Computed values

DFT-PBEsol predicts that LaPt2B [No. 180] (r2SCAN structure) has a specific Sharvin conductance, (0001) plane of 0.305 ×10¹⁵ S/m², a specific Sharvin conductance, (10-10) plane of 0.222 ×10¹⁵ S/m², a specific Sharvin conductance, (11-20) plane of 0.224 ×10¹⁵ S/m² and a specific Sharvin conductance, (10-11) plane of 0.254 ×10¹⁵ S/m². LAK predicts that O_i in an Mo(110)/a-Al2O3/Mo(110) stack (3.8 Å from the electrode's outer plane at interface 1, in the amorphous Al2O3, 8.9×10¹³ per cm²) (remark: one site in one model; includes another atom's leaving its site; includes a wider rearrangement of the stack; only one void was searched; not checked against measurements) has a formation energy at the Fermi energy of the electrode, using the O2 molecule as the chemical potential reference of -2.67 eV.